Calculated properties

- gaseous Ru(Me-amd)2, name: bis(N,N'-dimethylacetamidinato)ruthenium: B2GP-PLYP-D3(BJ)//ωB97X-D3(BJ) (remark: not checked against measurements) vertical ionization energy 6.22 eV
- gaseous Hf(SiH3)(OMe)3, name: trimethoxo(silyl)hafnium: B2GP-PLYP-D3(BJ)//ωB97X-D3(BJ) (remark: not checked against measurements) vertical ionization energy 8.51 eV, adiabatic ionization energy 7.76 eV
- gaseous BeCl, name: beryllium monochloride: ωB97M-V//ωB97X-D3(BJ) (remark: not checked against measurements) vertical ionization energy 8.59 eV, adiabatic ionization energy 8.50 eV, vertical electron affinity 1.14 eV, adiabatic electron affinity 1.24 eV, anion vertical detachment energy 1.37 eV
- gaseous GaMeEt, name: ethyl(methyl)gallium: ωB97M-V//ωB97X-D3(BJ) (remark: not checked against measurements) vertical ionization energy 6.88 eV, adiabatic ionization energy 5.82 eV, vertical electron affinity 0.60 eV, adiabatic electron affinity 1.02 eV, anion vertical detachment energy 1.28 eV
- gaseous IrOF, name: fluorooxoiridium: B2GP-PLYP-D3(BJ)//ωB97X-D3(BJ) (remark: not checked against measurements) vertical ionization energy 10.62 eV, vertical electron affinity 1.95 eV, adiabatic electron affinity 2.32 eV, anion vertical detachment energy 2.58 eV
- gaseous FeCl2(CO), name: carbonyldichloroiron: ωB97M-V//ωB97X-D3(BJ) (remark: not checked against measurements) vertical ionization energy 9.89 eV, adiabatic ionization energy 9.66 eV, vertical electron affinity 1.57 eV, adiabatic electron affinity 2.25 eV, anion vertical detachment energy 3.04 eV
- gaseous TiOBr2, name: dibromooxotitanium: CCSD(T)//ωB97X-D3(BJ) (remark: not checked against measurements) vertical ionization energy 10.97 eV, adiabatic ionization energy 10.38 eV, vertical electron affinity 2.22 eV, adiabatic electron affinity 2.53 eV, anion vertical detachment energy 2.71 eV
- gaseous PbOF2, name: difluorooxolead: ωB97M-V//ωB97X-D3(BJ) (remark: not checked against measurements) vertical ionization energy 11.16 eV, adiabatic ionization energy 10.87 eV, vertical electron affinity 2.54 eV, adiabatic electron affinity 4.16 eV
- gaseous Au(C2H4), name: (ethylene)gold: CCSD(T)//ωB97X-D3(BJ) (remark: not checked against measurements) vertical ionization energy 7.13 eV, adiabatic ionization energy 6.82 eV, vertical electron affinity 0.99 eV, adiabatic electron affinity (the anion is in loosely held pieces) 1.96 eV, anion vertical detachment energy (the anion is in loosely held pieces) 2.40 eV
- gaseous ZnEt2(OH2), name: aquadiethylzinc: ωB97M-V//ωB97X-D3(BJ) (remark: not checked against measurements) vertical ionization energy 8.30 eV, adiabatic ionization energy 7.57 eV
- gaseous AgF2, name: silver difluoride: ωB97M-V//ωB97X-D3(BJ) vertical ionization energy 12.48 eV
- gaseous Pd(CO), name: carbonylpalladium: B2GP-PLYP-D3(BJ)//ωB97X-D3(BJ) (remark: not checked against measurements) vertical ionization energy 8.77 eV, adiabatic ionization energy 8.69 eV, vertical electron affinity 0.47 eV, adiabatic electron affinity 0.53 eV, anion vertical detachment energy 0.51 eV